First-principles data

| Formula | Space group | System | Method | Remark | Result |
|---|---|---|---|---|---|
| the reaction SiC(CH3)(NCH3)2* → Me-amd* + Si* on Ni(111) | - | Me-amd: N,N'-dimethylacetamidinate | harmonic transition-state theory on r2SCAN+rVV10//rev-vdW-DF2 | the same calculation in rev-vdW-DF2 missed its lab check on barriers; the saddle has no imaginary mode on a rigid slab | log10 of the forward rate constant in s⁻¹ (200 °C) 12.4; log10 of the forward rate constant in s⁻¹ (300 °C) 12.5; log10 of the forward rate constant in s⁻¹ (400 °C) 12.6; log10 of the backward rate constant in s⁻¹ (300 °C, per site at unit coverages) -3.7 |
| clean W(110) | - | C atom (bonded to 2 H, C and S) of intact adsorbed BuSH, coverage 0.88 per nm² | RPBE ΔSCF on r2SCAN+rVV10 geometries | its lab check passed, but had no case like this; at best metastable, as a reacted form is lower | core-level C 1s binding energy (from the Fermi level, calibrated to one measured line) 284.99 eV |
| Ru2Al3 | I4/mmm | Re at the Ru position (Re_Ru), rich limits set by the pure elements or spontaneous vacancies, ignoring other compounds | optB86b-vdW on r2SCAN geometries | not checked against measurements | solution energy (Ru-rich, Re from bulk Re) 1.80 eV; solution energy (Al-rich, Re from bulk Re) 0.12 eV |
| beta-Ga2O3 | C2/m | Ca on Ga's site next to Cl on O's site, in its lowest form at each charge | HSE06 | the supercell may bias an open shell's anisotropy; not checked against measurements | lowest principal value of the elastic dipole (positive if it expands the crystal) (charge +2, Fermi level at the valence band top) 17.9 eV; middle principal value of the elastic dipole (positive if it expands the crystal) (charge +2, Fermi level at the valence band top) 23.9 eV; highest principal value of the elastic dipole (positive if it expands the crystal) (charge +2, Fermi level at the valence band top) 27.0 eV |
| molybdenum (Mo) | Im-3m | cleavage through a sheet of Li on Mo sites in the (100) plane, 2.52 Li per nm² or 1 per 4 primitive cells of the plane, neutral cell, cut between atomic planes 1.58 Å apart | r2SCAN | r2SCAN probably overstates the clean faces' magnetism | rigid separation energy (at a rigid opening of 2.2 Å) 5.413 J/m²; rigid separation energy (rigidly separated, far apart) 6.453 J/m² |
| 4H-carborundum | P63mc | Ru at the Si position (Ru_Si), on the hexagonal site of Si, net spin 0 μB at charge 0 and 1 μB at charge -1 | DD-r2SCAN | such barriers missed their lab check, and real ones can be far lower | classical capture barrier from the configuration-coordinate curves (electron capture at charge 0) 0.11 eV; Marcus capture barrier (electron capture at charge 0) 0.10 eV |
| niobium disilicide (NbSi2) | P6222 | Ti diffusing by the vacancy mechanism, on Nb's site, paired with a vacancy of Nb, rich limits set by the pure elements or spontaneous vacancies, ignoring other compounds | RPBE on r2SCAN geometries | the same calculation in r2SCAN missed its lab check; an upper bound; diffusion in real samples may be far faster | activation energy of diffusion with equilibrium vacancies (Nb-rich) 8.06 eV; activation energy of diffusion with equilibrium vacancies (Si-rich) 6.48 eV |
| TiAlN2 | I41/amd | In migration by the vacancy mechanism, an ordered alloy, on N's site, paired with a vacancy of N | r2SCAN | not checked against measurements; an upper bound; activation energies built on it missed their lab check | migration barrier (along [010]) 3.62 eV; upper bound on the migration barrier (in all three dimensions) 3.70 eV; top of the highest hop in which the guest moves (above the lowest guest-vacancy pair) 1.89 eV |